DFT results

crystal & symmetry & functional & result \\
\hline
La3CdO & Pm-3m, No. 221 & HSE12s & modulus of rigidity (Hill average) 36.97 GPa; Young's modulus E in the Hill approximation 92.92 GPa; C11 114.5 GPa; C12 38.22 GPa; C44 36.23 GPa; νH 0.257 \\
LiNbO3-type MgTiO3 & R3c & SevenNet-l3i5 (machine-learned potential) & modulus of rigidity (Hill average) 65.15 GPa; Young's modulus E in the Hill approximation 171.3 GPa; C11 283.6 GPa; C12 124.1 GPa; C13 86.60 GPa; C33 238.0 GPa \\
Pb2GeSiTe8 & C2/m, No. 12 & MACE-MPA-0 (machine-learned potential) & modulus of rigidity (Hill average) 7.93 GPa; Young's modulus E in the Hill approximation 21.76 GPa; νH 0.372; polycrystalline P-wave velocity 2.517 km/s; polycrystalline transverse sound velocity 1.135 km/s; ΘD (elastic) 117.0 K \\
YSbO3 & R3m, No. 160 & PET-OMat-S (machine-learned potential) & modulus of rigidity (Hill average) 23.61 GPa; Young's modulus E in the Hill approximation 63.15 GPa; C11 135.7 GPa; C12 79.47 GPa; C13 36.23 GPa; C33 67.66 GPa \\